First-principles data

With HSE, we obtain for Ca4O19P6 (space group P-1) a theoretical minimum direct band gap of 7.46 eV. With HSE, we obtain for ordered NaAlTe0.5S1.5 (space group C2) a theoretical minimum direct band gap of 4.11 eV. With HSE, we obtain for beta-MoSi2 a theoretical minimum direct band gap of 1.11 eV. With r²SCAN+U+rVV10, we obtain for CuC5H6O4·H2O (space group P21/c) a theoretical minimum direct band gap of 1.82 eV. Calculations on La2MgGeO6 (space group R-3) with HSE yield a theoretical minimum direct band gap of 6.11 eV and a theoretical band gap with SOC of 5.98 eV. With HSE, we obtain for GeIn2S (space group I-42d) a theoretical minimum direct band gap of 0.62 eV. With HSE, we obtain for CsCl-type CaO a theoretical minimum direct band gap of 4.83 eV. Experimentally, CaO (NaCl type, Fm-3m) has a smallest direct gap of 6.88 eV (single crystal, 2 K, direct gap at X point). Calculations on IrKS2 (space group R-3m) with HSE yield a theoretical minimum direct band gap of 2.50 eV.